Within r²SCAN+rVV10, Y4P3S [R-3m, No. 166] is found to have a reflectance contrast between polarisations at 1550 nm of 1 points.